DFT results

PBE0-D3(BJ)/SMD//B3LYP-D4 run on OH⁻-induced Si–Si cleavage of SiF3-SiH3 in water (cluster model for Si), 3 further explicit waters, etchant at 1 mol/L, associative path (remark: this method missed its lab check) finished: ΔG(separated reactants → reactant complex) at 25 °C = 43.4 kJ/mol, ΔG of the first intermediate (adduct) vs. separated reactants at 25 °C = 13.3 kJ/mol, Gibbs free energy of the second intermediate (adduct) relative to the separated reactants at 25 °C = -64.6 kJ/mol, Gibbs energy of the third transition state relative to the separated reactants (Si-Si breaks, 25 °C) = 7.0 kJ/mol, free energy of the third intermediate, with the bond cleaved and a new group attached to the centre, with respect to the isolated reactants at 25 °C = -15.1 kJ/mol, ΔG(TS4) vs. separated reactants (2 H transfers, 25 °C) = -10.9 kJ/mol